[BEEF-vdW] Ge4SiTa3 [#215] (remark: doubtful: the cell and its end members may not have kept one structure): energy of mixing from SiGe and TaGe in the F-43m structure = 95.46 meV/atom
[SCAN] Ge4Si3Ta [#215] (remark: doubtful: it includes the strain energy of another functional's geometry): energy of mixing from SiGe and TaGe in the F-43m structure = 147.8 meV/atom